| Compound | System | Method | Remark | Result |
|---|---|---|---|---|
| bare α-Al2O3(0001) | surface Al atom (bonded to 3 O, and to Cl of the adsorbate; 0.2 Å above the adsorbate-free surface's top heavy atom) beside intact adsorbed Cl2, coverage 0.73 per nm² | r²SCAN ΔSCF on r²SCAN+rVV10 geometries | its lab check passed, but had no case like this; its calibration, in a metal, may not carry over; at best metastable, as a reacted form is lower | Al 2p3/2 binding energy (referenced to the vacuum level of the adsorbate-free surface, calibrated to one measured line) 78.91 eV |
| bare NiAl (110) substrate | surface Al atom (bonded to 6 Ni and 2 Al, and to F of the adsorbate; 0.2 Å above the adsorbate-free surface's top heavy atom; one of 2 alike) beside intact adsorbed TaF5, adsorbate coverage of 1.08 per nm² | PBEsol ΔSCF on r²SCAN+rVV10 geometries | its lab check passed, but had no case like this; its calibration, in a metal, may not carry over | Al 2p3/2 BE (vs. EF, one-point calibration to experiment) 72.96 eV |